{"compound": "ThAu2Ge2", "space_group": "I4/mmm, No. 139", "method": "r²SCAN", "ρλ along the worst axis [×10⁻¹⁶ Ω m²]": 27.0}